LiNbO2 in P63/mmc, -0.5% biaxial strain in the (0001) plane by WC (remark: without LO-TO splitting) → ω<sub>max</sub>(Γ) 711 1/cm
trigonal Hg<sub>2</sub>CdSeTe<sub>2</sub> in #156 by r2SCAN → Voigt–Reuss–Hill shear modulus 13.55 GPa, E<sub>Hill</sub> 36.79 GPa, c<sub>11</sub> 65.92 GPa, c<sub>12</sub> 34.74 GPa, c<sub>13</sub> 29.17 GPa, c<sub>33</sub> 69.27 GPa